Calculated properties

a-Al2O3 with an OH site density of 7.2 sites/nm², reaction acetone → acetone* (bound by its C and its O), supercell area of 1.11 nm²; r2SCAN+rVV10 (remark: one patch of a glass that a learned potential made; the slab has a lower form); C-O distance at the transition state (a bond that the reaction forms): 1.92 Å; O-Al distance at the transition state (a bond that the reaction forms): 1.94 Å; lower bound on the transition state's imaginary frequency: 184 cm-1; zero-point correction to the transition-state energy (relative to the separated reactants): 0.09 eV